First-principles data

Compound; Space group; Case; Functional; Result
Ta5Mo3; Pmm2; neutral Mo vacancy (next to 4 Mo and 4 Ta), 32-atom cell; GGA-PBEsol; DOS within ~0.4 eV of EF 0.879 states/eV per atom
CaAl2Te4; Cccm; Bi(Te) center (site 2 of 2), 1-in-16 replacement; HSE; "calculated energy of the lowest unoccupied state relative to the highest occupied state 0.761 eV; net μ_spin per cell 1 μ_B; largest on-site spin moment 0.343 μ_B"
Cu7GaSi2; I4/mmm; (100) surface, 5.9 Å film; r²SCAN; DOS within ~0.2 eV of EF 0.286 states/eV per atom
Hf2ZrSnSe8; P2/m; As(Se) center (site 3 of 4), 1-in-16 replacement; r²SCAN+D3(BJ); calculated energy of the lowest unoccupied state relative to the highest occupied state 0.000 eV